{"compound": "orthorhombic tantalum nickel selenide", "method": "MACE-MPA-0 (machine-learned potential)", "remark": "doubtful: it includes the strain energy of another functional's geometry", "E_f [eV per atom]": -0.73}
{"compound": "SnGe2SeTe2", "space_group": "Cm", "method": "PW91", "remark": "doubtful: it includes the strain energy of another functional's geometry", "E_f [eV per atom]": -0.21}
{"compound": "monoclinic Ru2GeSi", "space_group": "P2_1", "method": "rSCAN", "remark": "doubtful: it includes the strain energy of another functional's geometry", "E_f [eV per atom]": -0.44}
{"compound": "monoclinic WNbN2I2", "space_group": "Cm", "system": "atomically thin sheet, 1 layer thick", "method": "PBE+D3(BJ)", "remark": "doubtful: the cells may differ in a second way, such as a distortion that only some of them made, so their differences needn't come from the stated change", "E_f [eV per atom]": -0.10}
{"compound": "trigonal HfSSe", "space_group": "P-3m1", "system": "atomically thin sheet, 1 layer thick", "method": "SevenNet-l3i5+D3(BJ) (machine-learned potential)", "E_f [eV per atom]": -1.42}
{"compound": "rhombohedral BiAlO3", "space_group": "R3c", "method": "PBE", "E_f [eV per atom]": -2.05}
{"compound": "monoclinic TiW2HfO8", "space_group": "P2/m", "method": "PBEsol", "E_f [eV per atom]": -2.57}
{"compound": "Co4Al3Ga", "space_group": "Im-3m", "method": "PET-OMat-S (machine-learned potential)", "E_f [eV per atom]": -0.52}
{"compound": "Mg3CdHgSSe4", "space_group": "Pm", "method": "PET-OMAD-S (machine-learned potential)", "E_f [eV per atom]": -0.90}
{"compound": "MoWTe3S", "system": "atomically thin sheet", "method": "PBE", "E_f [eV per atom]": -0.30}
{"compound": "Pt2Pd2GeSi3", "space_group": "Pm", "method": "PBEsol", "E_f [eV per atom]": -0.64}
{"compound": "monoclinic GaIn4As3Sb2", "space_group": "Cm", "method": "PBE", "E_f [eV per atom]": -0.18}